Computed values

[PBE0@PBE] AlNaSSe (No. 160), (112̄0) face, 9.0 Å film: calculated smallest direct gap = 3.637 eV
[GGA-PBEsol] Co₂Fe₂NiPt (No. 123), (110) face, 6.1 Å film (remark: doubtful: it includes the strain energy of another functional's geometry): surface energy = 2.6 J/m2
[HSE06@PBE] HILi₂O (No. 62), (001) face, 9.7 Å film: electron affinity = 1.7 eV
[rev-vdW-DF2] Cl₂Co (No. 164), 2D sheet, 1 layer: cleavage energy = 0.2 J/m2